optB86b-vdW predicts that CaMnSb2 (P4/nmm) (remark: not the ground state) has a calculated band gap of 0.0 eV.